| Crystal | Space group | Functional | Bulk modulus [GPa] | observed |
|---|---|---|---|---|
| FeSiP6 | C2/m, No. 12 | r²SCAN | 132 | - |
| Nb2CoB2 | P4/mbm, No. 127 | r²SCAN | 255 | - |
| SrCa8Ir2 | C2/m, No. 12 | r²SCAN | 20 | - |
| Sc2CoPt9 | P4/mmm | r²SCAN | 227 | - |
| skutterudite Co2Ge3Se3 | - | r²SCAN | 106 | - |
| Ba2H3Br | P-3m1, No. 164 | r²SCAN | 32 | - |
| cupromolybdite (Cu3Mo2O9) | - | r²SCAN | 56 | - |
| Ti6C2O3N | C2/m, No. 12 | r²SCAN | 243 | - |
| TiCrPd6 | P4/mmm, No. 123 | r²SCAN | 175 | - |
| K2Cr2O7 | C2/c, No. 15 | r²SCAN | 24 | - |
| Hf4AlGe | I422 | r²SCAN | 130 | - |
| Ba3SrU2O9 | C2 | r2SCAN+U | 105 | - |
| Mn13Fe3 | Amm2, No. 38 | r²SCAN | 88 | - |
| La2SnO5 | Pbam, No. 55 | r²SCAN | 160 | - |
| Rb2Pd3US6 | Fmmm, No. 69 | r²SCAN | 30 | - |
| Mg14FeVO16 | P4/mmm | r2SCAN+U | 169 | - |
| Co3GeSi2 | P6/mmm, No. 191 | r²SCAN | 198 | - |
| Ta2NbMo3 | P4/mmm | r²SCAN | 237 | - |
| MgAgAu | Imm2, No. 44 | r²SCAN | 93 | - |
| MgNb2Co2 | P4/mbm, No. 127 | r²SCAN | 147 | - |
| MgNi6Sn6 | P6/mmm | r²SCAN | 123 | - |
| Ca3Au4Ga7 | C2/m, No. 12 | r²SCAN | 77 | - |
| La2Mg16Al | R3m | r²SCAN | 41 | - |
| Nb4ZnGa | P4/mcc, No. 124 | r²SCAN | 175 | - |
| Sr2Mg5Zn12 | R-3m, No. 166 | r²SCAN | 50 | - |
| Ba4Te3 | R-3m, No. 166 | r2SCAN+rVV10 | 23 | - |
| Tl2ReCl6 | Fm-3m, No. 225 | r2SCAN+rVV10 | 24 | - |
| HfNb2AlC2 | P63/mmc | r²SCAN | 200 | - |
| MnNi4Ga3 | R-3m, No. 166 | r²SCAN | 170 | - |
| CrNi12Si3 | P4/mmm, No. 123 | r²SCAN | 229 | - |
| VO(SeO3) | P21/c, No. 14 | r2SCAN+U | 61 | - |
| fcc Cu | - | r²SCAN | 163 | bulk modulus 140 GPa (293 K, soft) |